Calculated properties

crystal & symmetry & case & functional & remark & result \\
\hline
otherwise H-passivated Si(001)-2×1 surface & - & reaction NH3(g) → NH2* + H* (dissociative adsorption) at neighbouring atoms of two dimers in one row (bare Si and bare Si), A = 2.36 nm² per surface cell & rev-vdW-DF2//r²SCAN+rVV10 & not checked against measurements & adsorption energy before reaction (negative if bound) -1.41 eV; reaction energy (from the separated reactants to the product) -2.46 eV \\
zinc-blende GaAs & F-43m & Ga on As's site, charge -1, spin 1/2, about C3v symmetry & PBEsol on HSE06 geometries & - & net spin on all the As atoms 0.46 electrons; net spin on all the Ga atoms 0.54 electrons \\
near-interface Si dangling bond with three Si neighbours in La:HfO$_{2}$/SiO$_{2}$/Si(001) & - & distance from interface 1 0.7 Å, within Si, upper (001) face adjoining SiO$_{2}$ & HISS & one site in one model; shallow levels aren't counted & stable charge with the Fermi level at the VBM of Si 1 e; stable charge with the Fermi level at the CBM of Si -1 e \\
4H-SiC(11$\bar{2}$0) with an overlayer of SiO$_{2}$ & - & Si atom (bonded to 4 C at 1.83 to 1.88 Å; 2.6 Å from the defect's centre; 5.1 Å into the 4H-SiC from the interface) at interstitial C (charge +1; spin moment 1 μB; 7.3 Å into the 4H-SiC from the interface) in a stack & PBEsol ΔSCF on HSE06 geometries & atoms' shifts narrowly missed their lab check; one small model of the interface; the mean of any spin-split line; the frozen core made Si's shifts 12% too large in test molecules & core-level Si 2p binding-energy shift (relative to the same atom without the defect) 0.35 eV \\
MoO2Cl2 adsorbed on hydroxylated monoclinic HfO2(-111), with 2.3 terminal OH and 2.3 bridging OH per nm² & - & coverage 0.76 per nm², intact & RPBE-D3//r²SCAN+rVV10 & not checked against measurements & adsorption energy (negative if bound) -1.52 eV \\
Si-doped monoclinic HfO$_{2}$ (P21/c) with 3.12% of cation sites doped and uncompensated O vacancies on 3.12% of O sites & - & relaxed lattice parameters and positions (zero stress), one Hf$_{31}$SiO$_{62}$ SQS, no configurational averaging & r²SCAN+rVV10 & - & density 9.929 g/cm³; effective polar phonon frequency 344 cm-1 \\
charge-compensated Sc-doped tetragonal HfO$_{2}$ (P42/nmc) with Sc on 18.8% of cation sites and vacancies on 4.69% of O sites & - & relaxed lattice parameters and positions (zero stress), one Hf$_{26}$Sc$_{6}$O$_{61}$ SQS, no configurational averaging & r²SCAN+rVV10 & the tetragonal cell is distorted, and is tetragonal only on average; nearer to cubic than to tetragonal & volume per cation site 32.57 Å³ \\
α-cristobalite SiO$_{2}$(101) with 4.9 Q³ silanols/nm² & - & O atom (in C6H20HfN3O3Zr; bonded to Zr and Hf) of the adsorbed product of the step Zr-O-H* + Hf(NMe2)4 → Zr-O-Hf(NMe2)3* + HNMe2 (earlier: ZrCl4 binds at O-H and loses Cl as HCl, then H2O replaces the grafted group's Cl with OH, releasing HCl (three times)), at a coverage of 0.61/nm² & HSE06 ΔSCF on r²SCAN+rVV10 geometries & its lab check passed, but had no case like this; the product may have lower forms & core-level O 1s binding energy (from the vacuum level of the adsorbate-free surface, calibrated to one measured line) 535.56 eV; core-level O 1s binding-energy shift (relative to the substrate's own line) -2.39 eV \\
oxidative addition RhH(CO)$_{3}$(g) + H$_{2}$O(g) → RhH$_{2}$(OH)(CO)$_{3}$(g) & - & - & PBE0-D3(BJ)//ωB97X-D3(BJ) & the same calculation in ωB97M-V missed its lab check on activation energies & activation enthalpy at 298 K (from separated reactants, singlet path) 160.2 kJ/mol \\
O interstitial within a freestanding 2H-MoTe$_{2}$ monolayer & - & - & HSE & not checked against measurements & formation energy when neutral (from O2 gas) -0.17 eV \\
gaseous IrCp(SMe2)⁻ & - & doublet, anion of: (cyclopentadienyl)(dimethyl sulfide)iridium & ωB97X-D3(BJ) & - & zero-point energy 4.337 eV \\
low-density amorphous structure of InGaZnO$_{4}$ at 5.24 grams per cubic centimetre & - & O atom (bonded to 2 In and 2 Zn; 3.32 Å from the defect) at an O vacancy (charge +2; the missing O was bonded to 2 In and 2 Zn; nearest metals Zn at 2.3 Å, In at 2.5 Å, Zn at 3.1 Å, Ga at 3.3 Å and In at 3.3 Å) & r²SCAN & not checked against measurements; a learned potential made the glass; without the cell's charged background, about 0.2 eV higher per unit of positive charge; with the core hole its sign may differ & initial-state O 1s binding-energy shift (relative to its element's mean in the defect-free film) 0.43 eV; initial-state O 1s binding-energy shift (relative to the same atom without the defect) 0.10 eV \\
the reaction Ni(iPr-amd)2* → Ni(CH3CH(CH3)NC(CH3)NC(CH3)CH3)(iPr-amd)* + H* on Al/Ni-terminated NiAl(110) precovered with 21.9 Ni per nm² & - & 1.64 nm² cell, iPr-amd: N,N'-diisopropylacetamidinate & rev-vdW-DF2 & this method missed its lab check on clean surfaces' barriers; the barrier may be far too high, as the path may not begin at the reactant's lowest pose; the surface itself rearranges; the clean surface was searched harder than the layer; it binds differently on the clean surface & energy of the transition state less that on the clean surface, both relative to the gas -1.81 eV \\
rupture of the Si–N linkage of SiF$_{3}$-NHSiH$_{3}$, a molecular model of silicon nitride, by HF together with HCl in aqueous medium & - & 3 additional explicit water molecules, 1 M preassociated etchant, associative pathway & ωB97M-V/SMD//B3LYP-D4 & this method missed its lab check; the change with temperature is unreliable; ωB97M-V's Si-N barriers are far below those from measured etch rates & Gibbs energy barrier at 80 °C (largest rise from the reactants or any minimum reached first) 61.8 kJ/mol; log10 of the Eyring rate per bond in s⁻¹ (80 °C, 1 mol/L of preassociated etchant) 3.7 \\
Ru(0001) with one fcc-bound H atom per top-layer Ru atom & - & F atom (in HF, which has no bond to the surface; bonded to H; donating an H bond to F) of reacted F2 (split into HF (with H from the slab, with no bond to the surface) and F (on Ru)), at a coverage of 0.99/nm² & r²SCAN ΔSCF on r²SCAN+rVV10 geometries & not checked against measurements; other products may be lower & core-level F 1s binding-energy shift (relative to F bonded to F in gaseous F2, after adding the adsorbate-free surface's work function) -6.34 eV; initial-state part of the F 1s shift (relative to F bonded to F in gaseous F2, after adding the adsorbate-free surface's work function) -4.37 eV; final-state (screening) part of the F 1s shift (relative to F bonded to F in gaseous F2, after adding the adsorbate-free surface's work function) -1.97 eV \\
the gas-phase dissociative ionization e⁻ + nBu → C2H5 + C2H4⁺ + 2 e⁻ & - & parent molecule: butyl radical & B2GP-PLYP-D3(BJ)//ωB97X-D3(BJ) & not checked against measurements & thermochemical threshold energy at 0 K 11.18 eV \\
monolayer CuInP$_{2}$S$_{6}$ in the CuInP$_{2}$S$_{6}$-type structure & - & ε$_{biaxial}$ = -4%, nonpolar geometry using the polar state's lattice vectors & GGA-PBEsol & not checked against measurements & energy relative to the polar form 74.82 meV per 10-atom cell \\
gallium-doped TiO$_{2}$ anatase (2 Ga in place of titanium and 1 vacant oxygen site in 24 formula units) & - & minimum-energy configuration among those examined, at zero applied stress & HSE06 on r²SCAN+rVV10 geometries & the same calculation in r2SCAN+rVV10 missed its lab check; these methods wrongly put other TiO2 phases below rutile & energy relative to the rutile phase -86.7 meV per formula unit \\
CNH$_{2}$* on NiSi(010) (Ni/Si termination, cell with b < a < c) & - & - & rev-vdW-DF2 & this method missed its lab check & formation energy (against CH4(g), NH3(g) and H2(g)) 1.15 eV \\
F on O's site in amorphous In-Ga oxide (In:Ga = 1:1) & - & at an O site originally bonded to Ga at 1.88 Å, Ga at 1.93 Å, In at 2.17 Å & DD-PBE0 & a learned potential made the glass; not checked against measurements; one site in one model; includes a lasting rearrangement of the glass & transition level below conduction band (+1/-1) -0.75 eV \\
gas-phase reaction GaCl2(NMe2) → GaCl2 + NMe2 & - & - & ωB97M-V//PBE0-D3(BJ) & not checked against measurements & bond dissociation enthalpy at 298 K 306.5 kJ/mol; Gibbs energy of reaction at 298 K and 1 bar 250 kJ/mol; Gibbs energy of reaction at 500 K and 1 bar 211 kJ/mol; Gibbs energy of reaction at 700 K and 1 bar 173 kJ/mol \\
aqueous reaction with reactants H$_{2}$O$_{2}$ and Zr(OH)$_{3}$(NHZrF$_{3}$) and products ZrF$_{3}$(OOH) and Zr(OH)$_{3}$(NH$_{2}$) & - & purely implicit solvation in pure water, undissociated molecules at 1 M & LC-ωPBE-D3(BJ)/SMD//B3LYP-D4 & checked against only a few measurements & Gibbs energy of reaction at 25 °C -65.0 kJ/mol \\
m-HfO$_{2}$ (space group P21/c) with substitutional Ta at 12.5% of cation sites and N at 6.25% of anion sites & - & relaxed lattice parameters and positions (zero stress), one Hf$_{28}$Ta$_{4}$O$_{60}$N$_{4}$ SQS, no configurational averaging & r²SCAN+rVV10 & - & effective coordination number of Ta 6.6; mean bond length of Ta 2.069 Å; effective coordination number of Hf 6.7; mean bond length of Hf 2.126 Å; effective coordination number of O 3.4; mean bond length of O 2.119 Å \\
2H-molybdenum diselenide & - & interstitial sodium & HSE & a lower state may be missing; this method missed its lab check & highest stable charge 1 e; lowest stable charge 0.00 e \\
an isolated pair of neutral Zr and Sb atoms & - & lowest electronic state found, relative to the separate atoms & scalar-relativistic PBE0 & not checked against measurements & interaction energy (0.8 Å apart) 600.0 eV; interaction energy (0.9 Å apart) 373.6 eV; interaction energy (1 Å apart) 243.0 eV; interaction energy (1.1 Å apart) 162.6 eV; interaction energy (1.2 Å apart) 110.3 eV; interaction energy (1.3 Å apart) 74.43 eV \\
CH$_{3}$NHC on Ni-terminated δ-Ni$_{2}$Si(100), axes b < a < c & - & - & optB88-vdW//rev-vdW-DF2 & the same calculation in rev-vdW-DF2 missed its lab check & formation energy (against CH4(g), NH3(g) and H2(g)) 2.48 eV \\
gas-phase dissociative ionization e⁻ + SiEt2 → SiEt⁺ + C2H5 + 2 e⁻ & - & - & B2GP-PLYP-D3(BJ)//ωB97X-D3(BJ) & not checked against measurements & thermochemical threshold energy at 0 K 9.66 eV \\
a free-standing (010) film of 4 cation layers cut from polar orthorhombic (Pca21) Hf0.5Zr0.5O2 & - & polar axis c, Hf and Zr in alternate planes, with 2 × (O replaced by 2 F) on each face per 27 Å² cell & r²SCAN on r²SCAN+rVV10 geometries & not checked against measurements & energy of the crystal that it was cut from relative to the bulk monoclinic (P21/c) phase 54.6 meV per cation \\
Pt adatom on free-standing 1L 1H-MoSe$_{2}$ with one V_Mo point defect & - & at the top of the penetration barrier & r²SCAN+rVV10 & - & distance from the sheet's mid-plane 0.00 Å; Bader charge of Pt -0.02 e; Hirshfeld moment of Pt 0.00 μB; net spin moment 0 μB; shortest Pt-Se distance 2.44 Å; shortest Pt-Mo distance 2.82 Å \\
the gas-phase dissociative ionization e⁻ + TeOF4 → TeF4⁺ + O + 2 e⁻ & - & - & CCSD(T)//ωB97X-D3(BJ) & not checked against measurements & thermochemical threshold energy at 0 K 14.18 eV \\
RuCp2 adsorbate on the bare Pd(111) surface & - & adsorbed without dissociation, 0.95/nm² & rev-vdW-DF2 & - & shortest bond from adsorbate C to surface Pd 2.51 Å \\
rock salt GaN with Zn on 33.3% of the cation sites and Ta on 16.7% of the cation sites & - & stress-free, one quasi-random Ga24Zn16Ta8N48 cell & r²SCAN+rVV10 & not checked against measurements & lattice constant a 4.302 Å \\